Simulation summary

With r2SCAN+U, we obtain for SrVO3 (P21/m) an electron effective mass along [010] of 1.7 m_0, an electron effective mass at 4° from the normal to the bc plane of 3.2 m_0 and an effective mass m_n* for electrons 4° away from the c axis of 5.2 m_0.
With r2SCAN+rVV10, we obtain for Rb2Ce2USe6 (C2/m) an electron effective mass along [010] of 8.0 m_0.
Calculations on BaC2 (#15) with r²SCAN yield an electron effective mass in a direction tilted 32 degrees from the perpendicular to the ab plane of 0.39 m_0, an electron effective mass along [010] of 0.43 m_0 and an electron effective mass at 32° from the a axis of 1.6 m_0.
Calculations on PdRb2Br3Cl (#38) with r2SCAN+rVV10 yield an electron effective mass along [010] of 0.61 m_0, a m_e*[001] of 0.71 m_0 and an electron effective mass along a of 9.2 m_0.